Computed values

| Crystal | Space group | Case | Functional | Remark | Result |
|---|---|---|---|---|---|
| YMoN3 | C2/c | - | GGA-PBEsol | - | volume 14.4 A^3/atom |
| monoclinic Sr2Ag2In(100) | C2/c, #15 | 10.3 Å thick film | r²SCAN | - | average nearest-neighbor distance 2.982 Å; separation of the film's two opposite outermost atomic planes 8.380 Å; smallest interatomic separation 2.821 Å |
| monoclinic Pd3Te3Se | Cm, #8 | - | r²SCAN+SOC | - | mean density of states in a window of roughly ±0.4 eV centred on E_F 0.499 states/eV per atom |
| rhombohedral CuInHf2O6 | R3, #146 | - | BEEF-vdW | - | calculated largest spacing between adjacent energy levels near the Fermi level 1.254 eV; calculated energy gap between occupied and unoccupied states 1.254 eV |
| half-Heusler HfRhAs | F-43m, #216 | Sc atom occupying a Hf lattice site (Sc_Hf), site fraction 1/8 | rSCAN | - | calculated largest spacing between adjacent energy levels near the Fermi level 0.689 eV; calculated energy gap between occupied and unoccupied states 0.000 eV |
| tetragonal FePd2Au(110) | P4/mmm, #123 | 5.9 Å thick film | BLYP | doubtful: it includes the strain energy of another functional's geometry | surface energy 0.98 J/m2 |
| triclinic Li2AgMnCl6 | P1, #1 | neutral native Cl interstitial (Cl_i), 30-atom supercell | r²SCAN | - | maximum host-atom displacement 1.920 Å |
| cubic WNiAl2 | Fm-3m, #225 | Mn atom occupying a Ni lattice site (Mn_Ni), x_Mn = 12.5% | GGA-PBEsol | - | a-axis length 6.016 Å; average bond length at the dopant site (8 nearest neighbors) 2.640 Å; change in cell volume per atom 0.504 % |